First-principles data

BLYP predicts that intermetallic NbWMn4 (space group P-3m1) has a density of states within about 0.4 eV of the Fermi level of 1.485 states/eV per atom.
GGA-PBEsol gives Bi2AsSeCl (space group I-4m2) (under 1 GPa pressure) a density of states within about 0.2 eV of the Fermi level of 0.125 states/eV per atom.
HSE predicts that sodium indium chloride (Na3InCl6) (space group R-3) has a theoretical band gap of 5.23 eV.
PET-OMat-S (machine-learned potential) gives magnesium gallium nitride (Mg2GaN) (space group R-3m) (remark: without LO-TO splitting) a top optical phonon of 507 cm⁻¹.
HISS gives Ti2CoSb (space group P21/m) a theoretical band gap of 0.00 eV.
HSE gives intermetallic CaMg3La2Ni4 (space group C222) a density of states within about 0.2 eV of the Fermi level of 0.524 states/eV per atom.
r²SCAN predicts that hafnium vanadium molybdenum nitride (HfVMo2N2) (space group Amm2) has an energy of formation of -0.75 eV per atom.
SCAN gives AlGaAsSb (space group Pmc2_1) a hole mass (harmonic mean over directions) of 0.125 m_e.
r²SCAN gives lead calcium oxide (Pb4CaO5) (space group I4/m) an elastic constant C13 of 44.37 GPa, an elastic constant C33 of 118.1 GPa, an elastic constant C44 of 35.15 GPa, a Poisson's ratio (Hill average) of 0.269, a longitudinal speed of sound in a polycrystal of 3.066 km/s and a transverse speed of sound in a polycrystal of 1.725 km/s.
TASK gives HfCe2N2S2 (space group I4/mmm) a net moment of 0.29 μB per atom.
r²SCAN gives Ga7N3Sb2As2 (space group P1) an onset of strong absorption (10 per μm) of 1.641 eV, a reflectance at 589 nm of 40.27 %, a refractive index at 589 nm of 4.120, an extinction coefficient at 589 nm of 1.173, a refractive index at 193 nm of 1.631 and an extinction coefficient at 193 nm of 2.395.
GGA-PBEsol predicts that chromium hafnium fluoride (CrHfF6) (space group R-3) has a volume of 16.6 Å³ per atom.
MS-B86bl predicts that Al3In3P5Sb (space group P3m1) has a volume of 24.7 Å³ per atom.
PET-OMAD-S+D3(BJ) (machine-learned potential) gives silver cyanide (space group R3m) ((11-20) biaxial strain, ε = -0.5%) (remark: doubtful: it relaxed to a cell whose proportions differ from the given one's by over 8%) an energy relative to the unstrained cell of 0.575 meV/atom and a mean in-plane stress, positive in tension of -1.266 GPa.
GGA-PBEsol gives molybdenum cobalt germanide (Mo2CoGe) (space group F-43m) a density of states within about 0.2 eV of the Fermi level of 0.761 states/eV per atom, a mean Fermi velocity of 2.697 10⁵ m/s, a spin polarisation near the Fermi level of 56.72 % and a largest spin moment on one atom of 0.714 μB.
PET-MAD-S 1.6 (machine-learned potential) gives Nb2PdS4 (space group C2/m) a volume of 17.7 Å³ per atom.